According to WC, the (010) surface of WVO4 in Pbcn (11.0 Å film) (remark: not the ground state; doubtful: it includes the strain energy of another functional's geometry) has a surface energy σ of 1.9 J m-2.
At the vdW-DF-cx level, CuAlTe2 in I-42d shows a V/N of 28 Å³/atom.
At the PET-OMat-S (machine-learned potential) level, MnFe₁₁Pt₄Pd₂Ni₂ in I4mm shows a S-wave velocity of the polycrystalline material of 2.410 km s⁻¹ and a θD from the mean sound velocity of 341.0 K.
At the N12 level, a neutral S interstitial in Y2MnZrS6 in R3 (30-atom cell) shows a total spin moment per cell of 15 Bohr magnetons and a maximum spin magnetic moment on a single atom of 4.222 Bohr magnetons.
According to optPBE-vdW, a neutral vacancy on the sodium sublattice (9-fold site) in Na₄CdAs₂ in R3̄m (28-atom simulation cell) has a computed width of the largest electronic gap close to EF of 0.527 eV and a computed E_LUMO − E_HOMO of 0.000 eV.
At the HSE06 hybrid DFT level, the (112̄0) facet of Ta₄Al₂CN in P3̄m1 (4.5 Å thick layer) shows a near-Fermi-level density of states (DOS, window half-width ≈ 0.2 eV) of 0.345 states/eV per atom.
According to HSE12s, the (001) surface of Ti4In2C in I41/amd (6.4 Å film) (remark: doubtful: it includes the strain energy of another functional's geometry) has a surface energy σ of 1.2 J m-2.
At the HSE06 hybrid DFT level, Zn substituting for Ga in Nb2GaC MAX phase in P63/mmc (1 in 8) shows a substitution energy of 0.6 eV.
According to mTASK, neutral yttrium on the indium site in a sheet of YInI₆ (32-atom simulation cell) has an E_vac − E_CBM of 4.0 eV.
At the HSE06 hybrid DFT level, FeSi-type OsSi in P213 shows a heat of formation of -0.5 eV/atom. Measurements on OsSi (P213) find a formation enthalpy of -65.2 kJ/mol (298 K).
According to r2SCAN meta-GGA, the (110) facet of Mg₂ScZn in P4mm (8.9 Å thick layer) has an average nearest-neighbor distance ⟨dNN⟩ of 2.864 Å, a z_max − z_min of the slab's atomic positions of 7.008 Å and a shortest nearest-neighbor distance of 2.775 Å.
According to GAM, the (11-20) surface of CoPt3Ni3 in R3m (6.6 Å film) has a net magnetization of 0.8 μB per atom.
At the DFT-LDA level, a tin-for-boron substitution (site 5 of 5) in MgB₇ in Imma (1 out of 56) (remark: doubtful: it includes the strain energy of another functional's geometry) shows a substitution energy of 6.5 eV.
At the HSE06 hybrid DFT level, Pb₆HfO₈ in Fm3̄m shows a V/N of 18 Å³/atom.
According to MACE-MPA-0 (machine-learned potential), a gallium-for-tin substitution (next to 1 Ge and 3 Sn) in Sn₅Ge₇ in P3 (1 out of 15) has a substitution energy of 0.0 eV.
At the r2SCAN meta-GGA level, neutral phosphorus on the iron site in SrFe₂P₄ in I4/mmm (28 atoms per supercell, pure elements as reference) shows an E_form of 2.7 eV.
At the DFT (PBEsol) level, the (010) surface of AgSbTe2 in C2/m (8.6 Å film) shows a surface energy σ of 0.4 J m-2.
According to GW (G0W0@r2SCAN), Re substituting for Si in beta-Y2Si2O7 in C2/m (1 in 6) has a computed width of the largest electronic gap close to EF of 3.016 eV and a computed E_LUMO − E_HOMO of 2.705 eV.
According to r2SCAN meta-GGA, ScAgAs₂ in P4/nmm has a V/N of 19 Å³/atom.
At the DFT (PBEsol) level, body-centered cubic Ta shows a near-Fermi-level density of states (DOS, window half-width ≈ 0.2 eV) of 1.334 states/eV per atom and an average Fermi velocity of 6.030 10⁵ m/s.
According to PET-OMAD-S (machine-learned potential), B₈P₂As₂Bi₃Sb in Pm has a bulk modulus of 111 GPa.
According to r2SCAN meta-GGA, the (100) facet of CuAsTe₃ in Cmc2₁ (8.5 Å thick layer) has a computed band gap Eg of 0.4 eV.
According to DFT (PBEsol), Cu4Cd2Si2Te3S5 in Pm has a heat of formation of -0.3 eV/atom.
At the HSE06 hybrid DFT level, CsLaMnCl6 in P312 shows a computed width of the largest electronic gap close to EF of 5.274 eV, a computed E_LUMO − E_HOMO of 5.274 eV and a maximum spin magnetic moment on a single atom of 4.628 Bohr magnetons.